Computed values

* EtOH adsorbed on fluorinated wurtzite ZnO(10-10), with 11.9 F per nm², adsorbed as the whole molecule, 0.75 per square nanometre: r2SCAN+rVV10 (remark: the surface is metastable, as it has a lower form) shortest O(adsorbate)-Zn(surface) bond length 2.01 Å, shortest hydrogen bond (O-H···O), adsorbate H to acceptor 1.63 Å, largest O-H bond length change upon adsorption 0.037 Å, largest C-O bond length change upon adsorption 0.027 Å